A neutral Ir vacancy in RuIrO4 (Cmmm) (24-atom cell, from the pure elements) was studied in DFT-PBEsol, where its E_form equals 2.78 eV.